LDA gives the (010) surface of SnGe [P21/m] (8.8 Å film, hydrogen-capped) an electron affinity of 4.05 eV.